DFT results

bond scission in CCHCHC* to give CHCHC* and a carbon adatom on Ir(111) with a pre-existing oxygen adlayer of 3.9 atoms per nm² (lateral cell area: 1.03 nm²) was studied in harmonic transition-state theory on RPBE//rev-vdW-DF2, where its log10 of the forward rate constant in s⁻¹ (200 °C) equals -5.0, its log10 of the forward rate constant in s⁻¹ (300 °C) equals -1.8, its log10 of the forward rate constant in s⁻¹ (400 °C) equals 0.5 and its log10 of the backward rate constant in s⁻¹ (300 °C, per site at unit coverages) equals 5.9.